Computed values

Compound, Symmetry, System, Functional, Remark, ¹⁹F principal hyperfine coupling constant (smallest in magnitude) [MHz], Intermediate-magnitude principal value of the ¹⁹F hyperfine tensor [MHz], Largest-magnitude ¹⁹F HFC tensor principal component [MHz], Core spin-polarization component of the ¹⁹F isotropic HFCC [MHz]
cubic yttrium(III) oxide, -, "hafnium–fluorine defect pair (Hf_Y–F_O), charge -1, spin 1/2, on the Y site with 6 O at a mean 2.28 Å, about C1 symmetry, nucleus: F with 3 Y at 2.26 to 2.38 Å, part of the defect, 2.32 Å from the atom with the most spin", DFT-HSE06, in a test radical the isotropic part was over 25% off the all-electron value, 6.59, 9.02, 13.9, -1.13
zinc-blende Si0.5Ge0.5, #216, "fluorine–boron defect pair (F_i–B_Si), an ordered alloy, charge -1, spin 1/2, about C3v symmetry, nucleus: F with 1 B at 1.43 Å, part of the defect, 2.2 Å from the atom with the most spin", DFT-HSE06, this charge is never the stable one; probably depends on the cell's size; in a test radical the isotropic part was over 25% off the all-electron value, 404, 404, 457, -4.21
4H-silicon carbide, -, "fluorine–chlorine defect pair (F_i–Cl_C), 4H polytype, charge -1, spin 1/2, on the hexagonal site of C, about C1 symmetry, nucleus: F with 1 Si at 1.77 Å, part of the defect, 2.84 Å from the atom with the most spin", DFT-HSE06, in a test radical the isotropic part was over 25% off the all-electron value, -0.45, -4.11, -4.41, 0.15
polar orthorhombic hafnium dioxide, #29, "nitrogen–fluorine defect pair (N_O–F_O), charge +1, spin 1/2, on the O site with 3 Hf at a mean 2.10 Å and the O site with 3 Hf at a mean 2.10 Å, about C1 symmetry, nucleus: F with 3 Hf at 2.13 to 2.34 Å, part of the defect, 2.86 Å from the atom with the most spin", DFT-HSE06, the electron may be partly the host's own; in a test radical the isotropic part was over 25% off the all-electron value, -3.63, -8.72, -9.68, 0.56
ordered Hf0.5Zr0.5O2, #7, "nitrogen–fluorine defect pair (N_O–F_O), polar orthorhombic phase, Hf and Zr in alternate (001) planes, charge -1, spin 1/2, on the O site with 1 Hf and 2 Zr at a mean 2.11 Å and the O site with 2 Hf and 2 Zr at a mean 2.19 Å, about C1 symmetry, nucleus: F with 2 Zr at 2.17 to 2.33 Å and 1 Hf at 2.25 Å, part of the defect, 2.17 Å from the atom with the most spin", DFT-HSE06, in a test radical the isotropic part was over 25% off the all-electron value, -12.1, -13.0, 13.9, -2.16